| compound | functional | remark | shortest distance to an Ru atom at the most stable adsorption site [Å] | had at the global-minimum site (zero at the clean surface's outermost atom) [Å] | Bader charge at the lowest-energy site [e] | adatom spin moment magnitude (Hirshfeld) at the preferred adsorption site [μ_B] |
|---|---|---|---|---|---|---|
| single adatom of W on Ru(0001) with one quarter of its top-layer sites taken by Ir | r2SCAN+rVV10 | the added element's arrangement is assumed | 2.31 | 1.73 | 0.61 | 0.00 |